Computed values

| compound | symmetry | theory | remark | result |
|---|---|---|---|---|
| Ir5CrP | P4/mmm, No. 123 | DFT-r2SCAN | - | μ_Cr 2.04 Bohr magnetons |
| Pd2LaSb2 | P4/nmm, No. 129 | DFT-r2SCAN | - | mass per unit volume 8.60 g cm⁻³ |
| Ir9Co4Nb11 | Cmmm, No. 65 | DFT-r2SCAN | - | average Bader charge of Nb 1.30 e; average Bader charge of Co -0.67 e; average Bader charge of Ir -1.29 e |
| SrCaSi3 | Cmcm | DFT-r2SCAN | - | L* value 58; a* value 12; CIE b* -14; C* (CIELAB color) 19 |
| Ga3NiTi12 | Pmmm, No. 47 | DFT-r2SCAN | - | Ga 4p electron count per atom (filled states) 2.8; occupied Ga 4p band center relative to the Fermi level -2.51 eV |
| Pd5MnSc6 | Immm, No. 71 | DFT-r2SCAN | - | Sc 3d contribution to N(EF) in states per eV per Sc atom 0.64; Mn 3d contribution to N(EF) in states per eV per Mn atom 0.56; Pd 4d contribution to N(EF) in states per eV per Pd atom 0.17 |
| In5Zn2Mg4 | P2/m, No. 10 | DFT-r2SCAN | - | average volume per atom 22 Å^3/atom |
| SnMg | C2/m, No. 12 | DFT-r2SCAN | - | ε2 at 3 eV excluding the intraband (Drude) term 15; ε2 at 5 eV excluding the intraband (Drude) term 2.8 |
| Bi3Ni2 | R-3c, No. 167 | DFT-r2SCAN | - | elastic stiffness C11 127 GPa; elastic stiffness C12 61.6 GPa; elastic stiffness C13 63.9 GPa; elastic stiffness C33 116 GPa; elastic stiffness C44 41.5 GPa; elastic stiffness C14 -2.4 GPa |
| Pd3Li2P | R-3m, No. 166 | DFT-r2SCAN | - | N(EF) 0.29 per eV per atom |
| Ba3As4O | P21/c | r2SCAN+rVV10 | - | zz component of the O electric-field-gradient tensor in its principal axis system 1.11 ×10²¹ V/m²; EFG asymmetry parameter η at the O site 0.16; magnitude of CQ(O) 0.687 MHz; O NQR frequency ν_NQR (highest line) 0.205 MHz |
| GaRuCoSi | F-43m, No. 216 | DFT-r2SCAN | - | average Bader charge of Co -0.16 e; average Bader charge of Ru -0.95 e; average Bader charge of Ga 0.60 e; average Bader charge of Si 0.51 e |
| IrCoSrB2 | I-4m2, No. 119 | DFT-r2SCAN | - | average volume per atom 15 Å^3/atom |
| In3PtMg3Ge2 | P-62m, No. 189 | DFT-r2SCAN | - | Ge 4s electron count per atom (filled states) 1.5; occupied Ge 4s band center relative to the Fermi level -8.58 eV; Ge 4p electron count per atom (filled states) 3.6; occupied Ge 4p band center relative to the Fermi level -2.85 eV |
| MnN2Se2 | C2/m, No. 12 | r2SCAN+rVV10 | - | elastic stiffness C46 -1.8 GPa |
| AlGaCo2Fe2Mn2 | P-4m2, No. 115 | DFT-r2SCAN | - | Mn 3d electron count per atom (filled states) 5.7; occupied Mn 3d band center relative to the Fermi level -2.94 eV; Fe 3d electron count per atom (filled states) 6.9; occupied Fe 3d band center relative to the Fermi level -2.43 eV; Co 3d electron count per atom (filled states) 7.9; occupied Co 3d band center relative to the Fermi level -2.37 eV |
| CeFeGe3 | I4mm | DFT-r2SCAN | - | mean ε2 over 800–2500 nm (interband only, no Drude term) 34 |
| RhRuY2 | P4/mmm, No. 123 | DFT-r2SCAN | - | mean atoms-in-molecules (AIM) basin volume for Y 14.4 Å3; mean atoms-in-molecules (AIM) basin volume for Ru 25.0 Å3; mean atoms-in-molecules (AIM) basin volume for Rh 24.9 Å3 |
| TiCr2Te4 | Cm, No. 8 | DFT-r2SCAN | - | Cr 3d contribution to N(EF) in states per eV per Cr atom 0.37; Ti 3d contribution to N(EF) in states per eV per Ti atom 0.98; Te 5s contribution to N(EF) in states per eV per Te atom 0.022; Te 5p contribution to N(EF) in states per eV per Te atom 0.13 |
| Al2Fe4C | I41/amd, No. 141 | DFT-r2SCAN | - | bulk modulus B 156 GPa |
| C11H9NO4 | P21, No. 4 | r2SCAN+rVV10 | - | mean atoms-in-molecules (AIM) basin volume for C 8.9 Å3; mean atoms-in-molecules (AIM) basin volume for H 5.8 Å3; mean atoms-in-molecules (AIM) basin volume for O 17.4 Å3; mean atoms-in-molecules (AIM) basin volume for N 11.1 Å3 |
| CsBiSnS3 | P21/m | r2SCAN+rVV10 | - | theoretical band gap 1.2 eV |
| MgAl2 | I41/amd | DFT-r2SCAN | - | bulk modulus B 68 GPa |
| Sn5CoLa | P4/mmm, No. 123 | DFT-r2SCAN | metallic, and in good metals electrons carry most of the heat | bulk modulus divided by modulus of rigidity 2.04; compressional wave velocity 3.67 km/s; sound velocity vT (shear mode) 2.00 km/s; Debye-averaged speed of sound 2.23 km/s; TD 229 K; lower limit of lattice thermal conductivity 0.51 W/m-K |